{"compound": "ScZr2Pd", "space_group": "I4/mmm", "method": "DFT-r2SCAN", "Pd quadrupolar coupling magnitude [MHz]": 80.1, "highest nuclear quadrupole resonance frequency of palladium [MHz]": 24.0}
{"compound": "ScTlGeBr6", "space_group": "P312, #149", "method": "r²SCAN+rVV10", "Br quadrupolar coupling magnitude [MHz]": 112, "highest nuclear quadrupole resonance frequency of bromine [MHz]": 56.9}
{"compound": "Cu2ZrP2", "space_group": "P-3m1, #164", "method": "DFT-r2SCAN", "Cu quadrupolar coupling magnitude [MHz]": 4.88, "highest nuclear quadrupole resonance frequency of copper [MHz]": 2.44, "principal EFG component V_zz at the P site [×10²¹ V/m²]": 0.72, "quadrupole asymmetry parameter for phosphorus": 0.00}
{"compound": "VSb2F8", "space_group": "C2/c", "method": "r²SCAN+U", "Sb quadrupolar coupling magnitude [MHz]": 475, "highest nuclear quadrupole resonance frequency of antimony [MHz]": 142}
{"compound": "ZrAg3KS4", "space_group": "P-43m, #215", "method": "r²SCAN+rVV10", "S quadrupolar coupling magnitude [MHz]": 9.99, "highest nuclear quadrupole resonance frequency of sulfur [MHz]": 5.00}
{"compound": "KCu2S2O10H2", "space_group": "C2/m, #12", "method": "DFT-r2SCAN", "Cu quadrupolar coupling magnitude [MHz]": 93.2, "highest nuclear quadrupole resonance frequency of copper [MHz]": 46.6, "principal EFG component V_zz at the H site [×10²¹ V/m²]": 3.83, "quadrupole asymmetry parameter for hydrogen": 0.09, "H quadrupolar coupling magnitude [MHz]": 0.265, "highest nuclear quadrupole resonance frequency of hydrogen [MHz]": 0.204}
{"compound": "LaCoGa2", "space_group": "Cmmm", "method": "DFT-r2SCAN", "Co quadrupolar coupling magnitude [MHz]": 59.3, "highest nuclear quadrupole resonance frequency of cobalt [MHz]": 12.4}
{"compound": "Ca2Pd5In", "space_group": "I4/mmm", "method": "DFT-r2SCAN", "In quadrupolar coupling magnitude [MHz]": 36.1, "highest nuclear quadrupole resonance frequency of indium [MHz]": 6.02}